Formula, Space group, Case, Functional, Computed largest E_g near the Fermi energy [eV], Computed energy gap between occupied and unoccupied states [eV]
LiTl2FeF6, "Fm-3m, no. 225", -, GW (G0W0@HSE06), 6.375, 6.375
Sr4GeSeI2, P2/m, "neutral Se vacancy, 32-atom cell", HSE06 hybrid DFT, 0.737, 0.737